Q: What does harmonic transition-state theory on optB88-vdW//rev-vdW-DF2 give for the reaction Hacac* → acac* + H* on Al/Cu-terminated η2-CuAl(001) (axes b < c < a) (Hacac: acetylacetone (enol), acac: acetylacetonate) (remark: the same calculation in rev-vdW-DF2 missed its lab check on barriers; the surface itself rearranges)?
A: The base-10 logarithm of the forward reaction rate constant in s⁻¹ at 200 °C is 6.8, the base-10 logarithm of the forward reaction rate constant in s⁻¹ at 300 °C is 8.0, the base-10 logarithm of the forward reaction rate constant in s⁻¹ at 400 °C is 8.8, the log10 k_b (s⁻¹ per site, unit coverages) at 300 °C is 2.4 and the log10 of the reaction probability per gas-surface collision at 300 °C is 0.0.

Task: estimate the r2SCAN on PBEsol geometries result for Pt replacing W at a ⟨100⟩ dislocation of edge character in tungsten [Im-3m] (Burgers vector b = ⟨100⟩, ξ = ⟨011⟩, glide on (011), linear defect density of 1 per 8.9 Å) (remark: this method missed its lab check).
Answer: defect–dislocation interaction energy, with attraction counted as positive 2.03 eV

Task: estimate the HISS result for substitutional carbon on the oxygen site with additional hydrogen in the vicinity of the amorphous Al₂O₃/bixbyite In₂O₃(001) interface (2.5 Å from interface 1, on the bixbyite In₂O₃ side) (remark: one site in one model; a metastable level in HSE06; the same calculation in HSE06 missed its lab check).
Answer: 0/-1 transition level above the VBM of bixbyite In₂O₃ 2.87 eV

Q: What does HSE06 on r2SCAN geometries give for an O atom (bonded to 2 In and 2 Zn; to 2 In and 1 Zn without the defect; 3.83 Å from the defect) at interstitial H (charge +1; as a hydroxyl; nearest metals Zn at 2.3 Å, Zn at 2.4 Å, Zn at 2.5 Å, Zn at 2.8 Å and In at 3.3 Å) in amorphous In-Zn-O with In:Zn = 1:3 (remark: such values missed their lab check; a learned potential made the glass; includes a lasting rearrangement of the glass; the sign means little, as η is near 1)?
A: The ¹⁷O quadrupole coupling C_Q (eQV_zz/h) is -3.07 MHz.

Q: What does PW6B95-D3(BJ)//ωB97X-D3(BJ) give for the gas-phase reaction Ga(C₂H₅)₂F + HF → Ga(C₂H₅)F₂ + C₂H₆ (remark: the same calculation in ωB97M-V missed its lab check on activation energies)?
A: The enthalpy of activation at 298 K (singlet pathway, from separated reactants) is 25.3 kJ mol⁻¹.

Task: estimate the r2SCAN+rVV10 result for wurtzite GaN with 8.33% Li and 16.7% Ti on the cation sublattice (relaxed lattice parameters and positions (zero stress), one Ga₃₆Ti₈Li₄N₄₈ SQS, no configurational averaging) (remark: not checked against measurements).
Answer: ε_⊥(0) relative to c at fixed strain 11.03 and static dielectric constant along c at fixed strain 12.47

Q: What does r2SCAN+rVV10 on r2SCAN geometries give for an extra W atom in amorphous SiO2 of ordinary density, built by bond switching (Fermi level at mid-gap) (remark: not checked against measurements; the glass is a bond-switching model; no lower charge was tried)?
A: The q of the most stable charge state is 0.00 e.

Q: What does GGA-PBEsol give for a 6-atom Nb cluster on bare RuAl(110) (lowest flat-lying form)?
A: The r_min(Nb-Nb) within the cluster is 2.53 Å, the d_min to surface Ru is 2.32 Å, the Q_Bader of the cluster is 1.47 e, the net Hirshfeld spin moment of the cluster is 0.0 μ_B and the cluster–substrate binding energy excluding the relaxation of the detached cluster (positive = bound) is 22.53 eV.

Task: estimate the r2SCAN+rVV10 result for the reaction Ge-Se + H2 → Ge-H + H-Se of one molecule with one Ge-Se bond in GeSe with an amorphous structure (at one 2.48 Å bond picked for a low transition state, with the attacked Ge bonded to 2 Se and 2 Ge, and the leaving Se to 2 Ge at an angle of 86° to the bond, at the transition state) (remark: a learned potential made the glass).
Answer: imaginary-mode wavenumber with the rest of the host held rigid 146 cm⁻¹, d(Ge–Se) between the attacked and leaving atoms 4.27 Å, internuclear distance r between the target germanium and the molecule's hydrogen atom that attacks it 1.96 Å, distance between the molecule's attacking and transferred hydrogen atoms 0.82 Å and separation between the departing selenium and the hydrogen being transferred 2.13 Å

Task: estimate the optB88-vdW//rev-vdW-DF2 result for the reaction Mo((CH₃)₃CN)2(N(CH₃)₂)2* → Mo(CH₃C(CH₂)(CH₃)N)((CH₃)₃CN)(N(CH₃)₂)2* + H* on Mo(110) precovered with 4.6 CO per nm² (periodic surface cell of 1.75 square nanometres) (remark: the same calculation in rev-vdW-DF2 missed its lab check on clean surfaces' barriers; any barrier to entering the layer is left out).
Answer: E_TS relative to the gas-phase reactant -4.18 eV

Task: estimate the TASK on r2SCAN geometries result for Sn-doped AlP (F-43m, 7.6×10²⁰ cm⁻³, 3.12% of Al sites substituted) (periodic dopants in charge state q = 0, undoped lattice parameters from r2SCAN, w/o SOC) (remark: not checked against measurements).
Answer: E_F − E_C (undoped host with the same number of electrons in jellium) 0.376 eV

Task: estimate the RPBE//rev-vdW-DF2 result for Ru(dmbd)(CO)3 adsorbed on Ru(10-15) (dmbd: 2,3-dimethylbutadiene) (remark: the same calculation in rev-vdW-DF2 missed its lab check).
Answer: chemisorption or physisorption energy (negative if bound) -1.89 eV